First-principles data

1. Al2Ti in #65, (010) top surface, current along [100], single crystal, fully diffuse surfaces, setting with a < b: r2SCAN + a Boltzmann size-effect model (remark: not checked against measurements; its bulk resistivity comes from a calculation that missed its lab check) square-wire resistivity at 295 K (5 nm wide) 40.6 μΩ cm, square-wire resistivity at 295 K (10 nm wide) 26.0 μΩ cm, square-wire resistivity at 295 K (20 nm wide) 18.6 μΩ cm
2. h-boron nitride in #194, complex of a magnesium substitutional on boron and interstitial hydrogen, experimental lattice parameters, charge state 0, Cs symmetry: DFT (PBEsol) bond length H-N (at the defect) 1.038 Å, distance H···N (to the nearest acceptor that the defect's H faces) 2.139 Å
3. amorphous Ga-Zn oxide (Ga:Zn = 1:2), O atom (bonded to 1 Ga and 2 Zn; 1.59 Å from the defect) at an O vacancy holding two H (charge +2; as one H on metal and a hydroxyl; the missing O was bonded to 2 Ga and 1 Zn; nearest metals Ga at 1.8 Å, Ga at 1.9 Å, Zn at 2.3 Å, Zn at 2.7 Å and Zn at 3.6 Å): LAK on r2SCAN geometries (remark: such values missed their lab check; a learned potential made the glass) quadrupole coupling C_Q of ¹⁷O 3.24 MHz
4. aminated monoclinic HfO2(001), with 3.8 bridging NH2 and 3.8 bridging OH per nm², inhibitor layer of aniline (bound by aniline + NH2* → C6H6N* + NH3), 1.06 nm² cell, 0.9 molecules per nm²: r2SCAN+rVV10 (remark: the slab has a lower form) fraction of the surface covered by the molecules' van der Waals spheres 0.21, diameter of the widest opening 8.0 Å, mean height of the molecules' top atoms above the surface 5.2 Å
5. alpha-arsenic(III) selenide, interstitial silicon, chemical potentials referenced to the elemental phases: rev-vdW-DF2 with HSE06 band edges (remark: a lower state may be missing; not checked against measurements) formation energy with Fermi level in mid gap 0.53 eV, most stable charge with Fermi level in mid gap 0.00 e
6. NbOI2-type monolayer NbOI2, relaxed from an initially polar configuration at a biaxial strain of -2%: r2SCAN+rVV10 (remark: not checked against measurements; it has no polar well) valence band maximum relative to the vacuum above (at Γ) -5.446 eV, conduction band minimum relative to the vacuum above (at Γ) -4.485 eV
7. W(110) (clean surface), reaction HfI4 → HfI3* + I* at a full inhibitor layer of butylphosphonic acid (bound by BuPO3H2 → PC4H10O3* + ½ H2; 5.4 per nm²), 1.48 nm² slab cell, gas phase at 10 Pa: transition-state theory on rev-vdW-DF2//r2SCAN+rVV10 (remark: not checked against measurements; from a constrained structure, not a true saddle; with estimated vibrations) log10 of the rate constant of the reaction from the adsorbed state in s⁻¹ (250 °C) -68.2
8. amorphous InGaZnO4, O atom (bonded to 2 In, 1 Ga and 1 Zn; 2.78 Å from the defect) at interstitial H (charge -1; as a hydroxyl; nearest metals Zn at 2.4 Å, Zn at 2.5 Å, Ga at 2.5 Å, Ga at 2.5 Å and In at 2.8 Å): DFT (r2SCAN) (remark: not checked against measurements; a learned potential made the glass; metals trap two of the electrons, and in HSE06 such forms are almost never as stable as charge +1; without the cell's charged background, about 0.2 eV higher per unit of positive charge; with the core hole its sign may differ) initial-state O 1s binding-energy shift (relative to its element's mean in the defect-free film) -0.16 eV, initial-state O 1s binding-energy shift (relative to the same atom without the defect) -0.33 eV
9. 1st intermediate of aq. Si-N cleavage by HF (Si(NH2)3-NHSi(CH3)3, cluster model for SiCN), 3 further explicit waters, etchant at 1 mol/L, associative path; at this point: adduct: ωB97M-V/SMD//B3LYP-D4 Si-N Wiberg bond order (bond to the leaving group) 0.77, intrinsic atomic orbital charge on the central Si 1.76 e, intrinsic atomic orbital charge on the leaving N -1.17 e, Si-F Wiberg bond order (new bond) 0.48
10. 2H-molybdenum(IV) sulfide in #194, germanium substitutional on sulfur: G₀W₀@r2SCAN + r2SCAN+rVV10 relaxation energies (remark: not converged with the cell's size; not checked against measurements) transition level above valence band (-1/-2) 1.06 eV
11. the aqueous equilibrium C6H6O3 ⇌ C6H5O3⁻ + H⁺, ligand, in any protonation state: maltolate: PBE0-D3(BJ)/SMD//B3LYP-D4 with 12 explicit outer waters (remark: the method's mean absolute error on like measurements is 1.6 log units) pKa at 25 °C 6.0
12. CH3CH2CH adsorbed on the N/Ti termination of TiN(100): rev-vdW-DF2 net Bader charge on the adsorbate -0.13 e, work function change on adsorption (one adsorbate per 1.07 nm²) -0.16 eV, highest harmonic wavenumber of the adsorbate 3004 cm-1
13. ionizing electron–BF(NH2)2 collision in the gas phase that yields the BF(NH2) cation, a neutral NH2 fragment and 2 free electrons: r2SCAN-D4//ωB97X-D3(BJ) (remark: not checked against measurements) thermochemical threshold energy at 0 K 12.59 eV
14. substitutional Cl on the O site in amorphous Ga-Zn-O (Ga:Zn = 2:1), charge -1, as a chloride ion, with two electrons trapped near it, with Cl bonded to Ga at 2.34 Å, Ga at 2.56 Å, Zn at 2.60 Å: DFT (r2SCAN) (remark: a learned potential made the glass) highest harmonic wavenumber of the defect's atoms, with the host held 278 cm-1, Bader charge of that Cl -0.68 e
15. otherwise clean Ge(001)-2×1, reaction SiH2* → Si* + H2(g) (elimination from an adsorbed fragment; the group's H leaves with one of its own H atoms) bridging neighbouring atoms of two dimers in one row (Ge and Ge), 2.56 nm² cell: RPBE//r2SCAN+rVV10 (remark: not checked against measurements) reaction energy (to the separated products) 0.88 eV, reaction energy (to the adsorbed products, before desorption) 0.91 eV, desorption energy of the gaseous product -0.04 eV
16. the gas-phase reaction MoCl5(OEt) → MoCl5 + OEt: r2SCAN-D4//PBE0-D3(BJ) (remark: not checked against measurements) bond dissociation enthalpy at 298 K 210.8 kJ/mol
17. Br/Cu(111) with 9.1 Br atoms nm⁻² adsorbed on the originally clean surface, 0.66 nm² surface cell: r2SCAN+rVV10 (remark: a rebuilt layer, which a real surface needn't reach) mean Bader charge before the modification (lifted surface Cu bonded to 4 Br of the added atoms) -0.03 e, mean Bader charge after the modification (lifted surface Cu bonded to 4 Br of the added atoms) 0.54 e, mean length of the intact back bonds to Cu before the modification (lifted surface Cu bonded to 4 Br of the added atoms) 2.518 Å, mean length of the intact back bonds to Cu after the modification (lifted surface Cu bonded to 4 Br of the added atoms) 2.586 Å
18. Ru(0001) (clean surface), reaction SiMe2(nOct)(NMe2) → C12H28NSi* + H* (by C-H scission; SiMe2(nOct)(NMe2) = (dimethylamino)dimethyl(octyl)silane), 1.57 nm² slab cell, gas phase at 10 Pa: transition-state theory on rev-vdW-DF2//r2SCAN+rVV10 (remark: this method missed its lab check on sticking probabilities; crowded by its periodic images) Arrhenius activation energy of the reaction from the adsorbed state (250 °C) 0.21 eV, log10 of the rate constant of the reaction from the adsorbed state in s⁻¹ (250 °C) 10.2, log10 of the reverse rate constant in s⁻¹ (250 °C) 5.4, log10 of the reaction probability per collision (250 °C) 0.0
19. the aqueous cleavage of the Si-F bond of Si(OSiH3)3-F (a cluster model of fluorinated SiO2) by water (helped by F⁻), 3 further explicit waters, etchant at 1 mol/L, associative path: ωB97M-V/SMD//B3LYP-D4 (remark: this method missed its lab check) Gibbs energy of the reactant complex relative to the separated reactants (25 °C) 17.6 kJ/mol, Gibbs energy of the first transition state relative to the separated reactants (Si-O forms, 25 °C) 48.5 kJ/mol, Gibbs energy of the first intermediate relative to the separated reactants (adduct, 25 °C) 34.1 kJ/mol, Gibbs energy of the second transition state relative to the separated reactants (2 H transfers, 25 °C) 48.0 kJ/mol, Gibbs energy of the second intermediate relative to the separated reactants (adduct, 25 °C) 36.5 kJ/mol, Gibbs energy of the third transition state relative to the separated reactants (Si-F breaks, 25 °C) 52.0 kJ/mol
20. the gas-phase reaction [CaCl2]2 → 2 CaCl2: a collision-limit estimate on CCSD(T)//PBE0-D3(BJ) (remark: not checked against measurements) log10 of an upper bound on the high-pressure rate constant in s⁻¹ (200 °C) -6.7, log10 of an upper bound on the high-pressure rate constant in s⁻¹ (300 °C) -2.6, log10 of an upper bound on the high-pressure rate constant in s⁻¹ (400 °C) 0.3
21. pristine Ru(0001) against a methylated amorphous SiO2 model of SiOCH bearing 2.8 Si-CH3 and 1.4 OH groups per nm², initial uptake of tricarbonyl(2,3-dimethylbutadiene)ruthenium after the inhibitor acetylacetone (enol) (100 Pa; a full layer wherever it stays), precursor pressure at the surface 10 Pa: transition-state theory on rev-vdW-DF2//r2SCAN+rVV10 (no better than guessing on published processes) (remark: this method missed its lab check on sticking probabilities; first steps on ideal surfaces, not a film's selectivity; one patch of a glass that a learned potential made; the slab may have a lower form; this approach missed its lab check on selectivity; uptake on Ru(0001) may be too high; uptake on SiOCH may be too low) log10 of the uptake rate on Ru(0001) over that on SiOCH (150 °C) -6.5
22. wurtzite AlN alloyed with Ga at 83.3% of the cation sites, zero stress, one Ga40Al8N48 special quasirandom structure (SQS): DFT (PBEsol) (remark: the same calculation in r2SCAN+rVV10 missed its lab check) electromechanical coupling kt² 1.9 %
23. gaseous Co(SiCl3), name: (trichlorosilyl)cobalt: ωB97M-V//ωB97X-D3(BJ) (remark: a ground state's spin is unsure; spin-contaminated) change in the anion's energy on relaxing from the neutral's geometry -0.08 eV
24. non-crystalline Ga-Zn oxide of metal composition Ga:Zn = 1:5, O atom (bonded to 1 Ga and 2 Zn; 3.54 Å from the defect) at an O vacancy holding two H (charge 0; as two H on metals; the missing O was bonded to 4 Zn; nearest metals Zn at 1.7 Å, Zn at 1.8 Å, Zn at 2.8 Å, Zn at 2.9 Å and Zn at 3.7 Å): DFT (r2SCAN) (remark: not checked against measurements; a learned potential made the glass; with the core hole its sign may differ) initial-state O 1s binding-energy shift (relative to its element's mean in the defect-free film) -0.10 eV, initial-state O 1s binding-energy shift (relative to the same atom without the defect) 0.05 eV
25. LaNi4Si in #65, after r2SCAN structural relaxation, unit cell with c < a < b: hybrid DFT (HSE06) product ρλ of resistivity and mean free path (constant mean free path, along a) 19.5 ×10⁻¹⁶ Ω m², product ρλ of resistivity and mean free path (constant mean free path, along b) 11.1 ×10⁻¹⁶ Ω m², product ρλ of resistivity and mean free path (constant mean free path, along c) 12.5 ×10⁻¹⁶ Ω m², product ρλ of resistivity and mean free path (constant mean free path, from the conductivity's mean over directions) 13.6 ×10⁻¹⁶ Ω m²
26. (111) CaF2, reaction Ca* + 2 F* → Ca vacancy + CaF2(g) at a top Ca atom (originally bonded to 7 F), 1.52 nm² surface cell: HSE06-D3(BJ)//r2SCAN+rVV10 (remark: not checked against measurements) desorption energy of the etch product 6.46 eV
27. InAs in P63mc, I3 (T2) stacking fault on (0001): LDA on r2SCAN geometries step in an electron's potential energy across the fault (going towards the cation face) -0.012 eV
28. ScSi in Cmcm, (111) surface, outer planes as cut: Si/Sc/Sc/Si at depths of 0.0/0.1/0.7/0.9 Å, axes: 4.0 × 9.9 × 3.7 Å: RPBE//rev-vdW-DF2 (remark: not checked against measurements) work function 3.95 eV
29. gas-phase dissociative ionization e⁻ + c-C6H12 → C6H11⁺ (SMILES [CH]1CCCCC1) + H + 2 e⁻, parent molecule: cyclohexane: B2GP-PLYP-D3(BJ)//ωB97X-D3(BJ) (remark: this method's mean absolute error is over its lab check's limit) thermochemical threshold energy at 0 K 11.11 eV
30. gas-phase reaction Pb(NEt2)2 → Pb(NEt2) + NEt2: ωB97M-V//PBE0-D3(BJ) (remark: not checked against measurements) bond dissociation enthalpy at 298 K 179.7 kJ/mol, Gibbs energy of reaction at 298 K and 1 bar 121 kJ/mol, Gibbs energy of reaction at 500 K and 1 bar 80 kJ/mol, Gibbs energy of reaction at 700 K and 1 bar 38 kJ/mol
31. elemental silicon in #227, compressive loading in the [111] direction, uniaxial stress state: DFT (r2SCAN) volume change (at 12% compressive strain) -7.6 %, volume change (at 14% compressive strain) -8.9 %, volume change (at 16% compressive strain) -10.3 %, volume change (at 18% compressive strain) -11.6 %, volume change (at 19.4% compressive strain) -12.4 %, volume change (at 20% compressive strain) -12.8 %
32. an extra K atom in amorphous Ta2O5, Fermi level at mid-gap: HSE06 on r2SCAN geometries (remark: not checked against measurements; a learned potential made the glass) most stable charge state 1 e